PET-OMat-S (machine-learned potential) run on NbWAl₁₀ [P312, no. 149], point defect Hg_Al (site 2 of 5), site fraction 1/40 finished: substitution energy = 1.76 eV
PET-OMAD-S (machine-learned potential) run on SrScAgTe₃ [Cmcm, no. 63] finished: volume = 27.9 Å³/atom
LDA run on Sr2PbO4-type Cd₂SnO₄, point defect Sc_Sn, site fraction 1/4 finished: net spin moment of the cell = 0.968 μB, largest spin moment on one atom = 0.100 μB
PBEsol run on Ca5InGa2 [I4/mcm] finished: density of states within about 0.4 eV of the Fermi level = 0.841 states/eV per atom, shear modulus (Hill average) = 18.63 GPa, Young's modulus (Hill average) = 46.91 GPa, elastic constant C11 = 48.23 GPa, elastic constant C12 = 28.30 GPa, elastic constant C13 = 23.87 GPa